Calculated properties

HSE06 gives Pb2Cd2S3Se in #160 a calculated lowest direct bandgap of 1.612 eV.

HSE06 gives Ca2AgBiS4 in #10 (using the Ca2AgBiSe4 cell parameters) a calculated lowest direct bandgap of 1.975 eV.

DD-PBE0 gives Se2S in P21 (-2.4% biaxial strain in the (001) plane) a calculated lowest direct bandgap of 2.423 eV.

HSE06 predicts that CuAu-type In0.5Ga0.5As has a calculated lowest direct bandgap of 0.673 eV and a median energy of optical transitions of 4.339 eV. Experiment gives In0.5Ga0.5As (alloy, F-43m) a band gap of 0.72 eV (polycrystal, 300 K, direct, n = 5e16 to 2.5e18 cm-3, photoconductivity).

PBE0 gives Ag2ZnSnSTe3 in Cm a calculated lowest direct bandgap of 1.062 eV.

HSE06 predicts that Al3AuO6 in P-1 (at 2 GPa) has a calculated lowest direct bandgap of 3.415 eV and a median energy of optical transitions of 9.535 eV.

LDA predicts that AgSnGaF6 in P3 (-0.75% biaxial strain in the (0001) plane) has a calculated lowest direct bandgap of 3.626 eV.

HLE16 predicts that Ti3Si4C7 in R3m (+2.4% biaxial strain in the (0001) plane, other dimensions held) has a calculated lowest direct bandgap of 1.513 eV.

TASK predicts that Y2Si2O7 in P21/m (+1% biaxial strain in the (010) plane) has a calculated lowest direct bandgap of 7.631 eV.

HSE06 gives SrCaMg4Al4N8 in #1 a calculated lowest direct bandgap of 3.706 eV.

HSE06+D3(BJ) predicts that In2Te3 in F-43m (remark: doubtful: the gap is so narrow that the bands may be crossed or inverted) has a calculated lowest direct bandgap of 0.130 eV. Measurements on In2Te3 (sphalerite, high-temperature, F-43m) find a band gap of 1.0 eV (298 K, approximate).

HSE06 predicts that Al7P2As3Bi2 in #160 (+1.6% equibiaxial strain in (0001), other strain components zero) has a calculated lowest direct bandgap of 0.348 eV.

HSE06 predicts that LaAlS3 in #167 (uniaxially strained by +1.5% along [1-100]) (remark: doubtful: the cells may differ in a second way, such as a distortion that only some of them made, so their differences needn't come from the stated change) has a calculated lowest direct bandgap of 2.178 eV.

vdW-DF gives K3AsP2 in #15 a calculated lowest direct bandgap of 0.637 eV.

HSE06 predicts that ordered Sn0.2Ge0.8Te in #12 has a calculated lowest direct bandgap of 0.199 eV.

HSE06 predicts that rock-salt CdSe (applied [110]–[001] shear of +3.6%) (remark: doubtful) has a calculated lowest direct bandgap of 1.640 eV. In the lab, unstrained CdSe (wurtzite, P63mc) shows a band gap of 1.73 eV.

HSE06 predicts that SbAsTe3 in #11 has a calculated lowest direct bandgap of 0.840 eV.

HSE06+D3(BJ) predicts that AgC4N3 in #46 has a calculated lowest direct bandgap of 4.753 eV.

HSE06+D3 predicts that SnPt2S3Se3 in #156 (-2.4% isotropic strain within the (0001) plane) has a calculated lowest direct bandgap of 1.618 eV, a ΔE vs. the undeformed cell of 15.62 meV per atom and a mean in-plane normal stress in the tension-positive convention of -4.882 GPa.

r²SCAN gives Ba2Lu2O5 in #46 a calculated lowest direct bandgap of 2.613 eV.

TPSSh predicts that Cd3HgS3Te in #156 (at 4 gigapascals) has a calculated lowest direct bandgap of 0.185 eV.

GW (G0W0@r2SCAN) predicts that Cs2GeF6 in #225 has a calculated lowest direct bandgap of 10.82 eV.

HSE06 gives Cs2ScI5 in #123 a calculated lowest direct bandgap of 3.141 eV.

r²SCAN gives AgSc2AsSe2 in I-4m2 (on the lattice of AgIn2AsSe2) a calculated lowest direct bandgap of 1.823 eV.

PBE0 gives NbSCl2 in #5 a calculated lowest direct bandgap of 2.551 eV.

evGW0@r2SCAN gives Cd4Zn2S3Te3 in #8 (+1% isotropic strain within the (001) plane) a calculated lowest direct bandgap of 1.248 eV.

r²SCAN gives BeHgZnCdS4 in Cm a calculated lowest direct bandgap of 1.593 eV.

HSE12s gives CuGa2SbSe2 in #119 a calculated lowest direct bandgap of 0.419 eV.

evGW0@r2SCAN gives Ge2H12B2N2 in #14 a calculated lowest direct bandgap of 6.802 eV.

HSE06 predicts that AgRhSe2 in #166 has a calculated lowest direct bandgap of 1.275 eV.

WC predicts that Mg2Cd2ZnSe5 in Imm2 has a calculated lowest direct bandgap of 1.389 eV.

HSE06 gives CdMgZn3O5 in #1 (uniaxially strained by -2.4% along [010]) a calculated lowest direct bandgap of 2.402 eV, a ΔE vs. the undeformed cell of 2.502 meV per atom and a tension-positive uniaxial stress of -2.416 GPa.